Calculated properties

compound; space group; case; functional; remark; result
loss of one H atom from adsorbed CH3N(CH3)CH2CHNCH2 to the surface, forming CH3N(CH3)CH2CHNCH* and H*, on Al-terminated NiAl(100); -; -; harmonic transition-state theory on r2SCAN+rVV10//rev-vdW-DF2; the same calculation in rev-vdW-DF2 missed its lab check on barriers; "log10 k_fwd (s⁻¹) at 200 °C 10.2; log10 k_fwd (s⁻¹) at 300 °C 10.7; log10 k_fwd (s⁻¹) at 400 °C 11.0; log10(k_rev/s⁻¹) at 300 °C, per site at unit coverages 8.7"
(101) surface of α-cristobalite SiO2 with 4.9 Q³ silanols/nm²; -; "band of the Si-O stretch of O bonded to Hf and Si (mixed with the Hf-O stretch of O bonded to Hf and Si; one mode per cell) at the reacting site after the step O-HfBr3* + H2S → O-HfBr2(SH)* + HBr (earlier: HfBr4 binds at O-H and loses Br as HBr), 1.6 nm² cell"; PBEsol; "not checked against measurements; the product may have lower forms"; absolute IR intensity A per cell (E-field perpendicular to the surface) 290 km/mol
cubic ordered Mg0.25Zn0.75Se; P-43m, no. 215; Ni interstitial defect, an ordered alloy; HSE06; "a lower state may be missing; less sure for a partly filled d or f shell; a charge may not be stable; the host's gap may be too narrow; this method missed its lab check"; "trap level Et − Ev (2+/+) 0.30 eV; trap depth Ec − Et (2+/+) 2.34 eV"
amorphous Al2O3 on the (-201) surface of β-Ga2O3; -; "Al atom (bonded to 4 O at 1.80 to 1.88 Å; 1.9 Å from the defect's centre; 4.1 Å into the amorphous Al2O3 from the interface) at an O vacancy (charge +1; spin moment 1 μB; 4.4 Å into the amorphous Al2O3 from the interface) in a stack"; r2SCAN ΔSCF on HSE06 geometries; "atoms' shifts narrowly missed their lab check; one small model of the interface; the glass has partly ordered; the mean of any spin-split line; the frozen core made Al's shifts 12% off in test molecules"; Al 2p core-level shift relative to the same atom in the defect-free structure 0.27 eV
c-In2O3; -; Ga–O defect pair (Ga_In–O_i), in its lowest form at each charge; HSE06; "the supercell may bias an open shell's anisotropy; not checked against measurements"; "(dE_f/dε_∥)_min over orientations, (001) biaxial strain, tension positive, q = +1, EF = E_VBM -40 meV/%; largest (most positive) strain derivative of the formation energy among defect orientations, (001) biaxial tension, charge state +1, Fermi level at the valence band maximum 22 meV/%; rate of change of the formation energy with uniaxial-stress tensile strain along [110], q = +1, Fermi energy at the valence band edge, lowest value over orientations -60 meV/%; strain coefficient of the formation energy (tension positive) for uniaxial loading along [110] with free lateral relaxation, most positive over orientations, charge +1, Fermi level at EV 33 meV/%"
the gas-phase ligand exchange NiCl2 + Si(CH3)3(N(CH3)2) → Ni(N(CH3)2)Cl + SiCl(CH3)3; -; -; ωB97X-D3(BJ); -; "Ni-N distance (new bond, first product) 1.77 angstrom; first-product Mayer bond order for the newly created Ni–N bond 1.07; Hirshfeld charge of Ni in the first product 0.34 e; length of the newly formed Si–Cl bond in the second product 2.08 angstrom; MBO(Si–Cl) for the new bond in the second product 1.09; Hirshfeld charge at the Si center of the second product 0.39 e"
amorphous In-Ga-Zn oxide (In:Ga:Zn = 4:1:1); -; "O atom (bonded to 3 In; 3.69 Å from the defect) at an O vacancy with one H 4.1 Å away (charge -1; as H on metal; the missing O was bonded to 3 In and 1 Ga; the metals nearest to the vacant site are In at 1.6 Å, In at 1.7 Å, In at 2.5 Å, In at 3.3 Å and In at 3.4 Å)"; r²SCAN; "not checked against measurements; a learned potential made the glass; it may ionize in a larger cell; metals trap two of the electrons, and in HSE06 such forms are almost never as stable as charge +1; without the cell's charged background, about 0.2 eV higher per unit of positive charge; with the core hole its sign may differ"; "ΔEB(O 1s, initial state) with respect to the pristine-film O average -0.65 eV; initial-state O 1s core-level shift (CLS) from the same atom's binding energy in the pristine structure -0.22 eV"
homogeneous gas-phase protolytic reaction between HfF4 and PH3 producing Hf(PH2)F3 and HF; -; -; PBE0-D3(BJ)//ωB97X-D3(BJ); "the same calculation in ωB97M-V missed its lab check on activation energies; the saddle lies below the separated products"; enthalpy of the singlet transition state relative to the separated reactants at 298 K 124.4 kJ mol⁻¹
monoclinic ZrO2; P21/c; Mg on Zr's site next to Sc on Zr's site, in its lowest form at each charge; HSE06; not checked against measurements; "ΔV_rel (q = -1, EF = EV) -1.9 Å^3; relaxation volume for q = -1, EF at the CBM -1.3 Å^3; slope of defect formation energy vs. (001) biaxial tensile strain, charge state -1, Fermi level at VBM -8 meV/%; dE^f/dε under [100] uniaxial tension, charge state -1, EF = EV -55 meV/%"
fluorite CaF2; -; La–F defect pair (La_Ca–F_i), charge 0, atom: Ca with 9 F at 2.34 to 2.67 Å, 2.7 Å from the defect; r²SCAN; -; "ground-state Bader charge of Ca 1.70 e; defect-induced change in the Bader charge on calcium 0.01 e"
gas-phase dissociation WO2(OtBu)2 → WO2(OtBu) + OtBu; -; -; PBE0-D3(BJ)//ωB97X-D3(BJ); not checked against measurements; D_0 4.72 eV
single Cr adatom at a type-A step edge (square microfacet) of Pd(111); -; -; r2SCAN+rVV10; "this method missed its lab check on metal adatoms; the slab's magnetism may be an artefact"; adsorption energy of the adatom attached to the step from the lower terrace, free-atom reference (negative = bound) -3.909 eV
Si(100)-(2×1), with one H on each dimer atom; -; those unreacted Si-H bonds that were held in place (7 per cell) around the step Si-H* + SiMe3(NMe2) → Si-SiMe3* + HNMe2, 1.2 nm² cell; finite-field PBEsol; "not checked against measurements; each bond is taken as a local mode"; ΣI_IR of their stretches (before the step, E ∥ surface normal) 95 km/mol
H at an O vacancy near the interface of amorphous Al2O3 with ZnO(11-20); -; 0.5 Å into the ZnO from interface 1; HSE06; "one site in one model; the passivant doesn't stay bonded at the defect; its depth differs with its charge; not checked against measurements"; "energy gained by binding H, relative to interstitial H 5.5 Å into ZnO, for EF at the ZnO valence-band edge 1.22 eV; energy to release H into an interstitial site 5.5 Å into ZnO, Fermi level mid-gap in ZnO 1.22 eV"
reaction Ti(N(CH3)2)2Cl2* + Si* → Ti(N(CH3)2)2Cl* + SiCl* on Si/Ti-terminated C54-TiSi2(131) (axes a < b < c); -; -; RPBE//rev-vdW-DF2; "the saddle has no imaginary mode on a rigid slab; the barrier may be too low, as DFT didn't follow the whole path"; activation energy relative to the separately adsorbed reactants 1.00 eV
Ga interstitial in a-Al3O3N; -; charge +1, mean over cells; r2SCAN+rVV10 on r2SCAN geometries; "not checked against measurements; a learned potential made the glass; a lower path may be missing"; effective migration barrier over 10 Å, measured from the lowest site 3.01 eV
diamond (C); -; Si–H defect pair (Si_C–H_i), net spin 1 μB at charge 0 and 0 μB at charge -1, in a metastable form at charge -1; HSE06; the pair isn't bound at some charges; "trap level Et − Ev (0/−) 3.80 eV; trap depth Ec − Et (0/−) 1.50 eV"
Y diffusion in bulk hcp Ru; -; -; PBEsol; the same calculation in r2SCAN missed its lab check; migration energy of the Y–vacancy pair on Ru sites 2.44 eV
w-AlN; -; Ca–H defect pair (Ca_Al–H_i), in its lowest form at each charge; DD-r2SCAN; not checked against measurements; "lowest eigenvalue of the elastic dipole tensor in charge state 0 (positive for lattice expansion) 15.9 eV; intermediate eigenvalue of the elastic dipole tensor in charge state 0 (positive for lattice expansion) 20.6 eV; elastic dipole tensor, max. principal value (q = 0, > 0 for expansion) 20.7 eV"
aniline adsorbed on GaN(10-10), with one OH on each top Ga and one H on each top N; -; coverage 1.01 per nm², intact; r2SCAN+rVV10; -; "length of the shortest O-H···N H-bond, measured from the surface H atom to the acceptor 1.83 angstrom; maximum change in N–H bond length upon adsorption 0.014 angstrom"
gaseous Pd(O2CH)2; -; name: bis(formato)palladium; G0W0@ωB97X-D3(BJ)//ωB97X-D3(BJ); not checked against measurements; ionisation energy of occupied level 19, counted from the highest, degenerate levels grouped 34.2 eV
aqueous oxidation of the Si-Ge bond of SiH2-Ge on an edge of a ten-atom cage cut from silicon and capped with H, as on a (100) face, with Si elsewhere (a cluster model of SiGe) by peracetic acid; -; 3 further explicit waters, etchant at 1 mol/L, one-step oxidation; LC-ωPBE-D3(BJ)/SMD//B3LYP-D4; "this method missed its lab check; the change with temperature is unreliable; a structure keeps a stray imaginary mode; ωB97M-V's barriers for Ge and SiGe are far above those from measured etch rates"; log10 of the reaction rate per bond in 1/s from the Eyring equation at 80 °C with 1 M etchant -8.9
orthorhombic Pmc2₁ MgZnO2 with W at 2.6×10²¹ cm⁻³ on 12.5% of Zn sites; -; ordered alloy, periodic array of neutral dopants, at the undoped r2SCAN lattice, site symmetry m, no spin-orbit coupling; LAK on r2SCAN geometries; "not checked against measurements; the host is distorted throughout the cell; another form is close in energy, and other methods may prefer it"; "spin magnetic moment per dopant atom 2 μ_B; local magnetic moment of W 1.50 μ_B; moment carried by the atoms neighbouring tungsten 0.12 μ_B"
aqueous-phase oxidation of the silicon–germanium bond in SiH3-GeH3 (a model cluster for SiGe) using H2O2 as the oxidant along with NH3; -; 3 further explicit waters, etchant at 1 mol/L, its parts already together, multistep oxidation; PBE0-D3(BJ)/SMD//B3LYP-D4; "this method missed its lab check; ωB97M-V's barriers for Ge and SiGe are far above those from measured etch rates"; "largest free energy barrier at 25 °C measured from the reactants or any preceding minimum 73.8 kJ mol⁻¹; per-bond log10 TST rate (rate in s⁻¹) for 1 M preassociated etchant at T = 25 °C -0.1"